BKS (force field) run on α-quartz SiO2 (space group P3221) finished: energy relative to the P43212 structure = -56.81 meV/atom
PBEsol run on 4H-germanium (remark: doubtful: it includes the strain energy of another functional's geometry) finished: energy relative to the P43212 structure = -106.1 meV/atom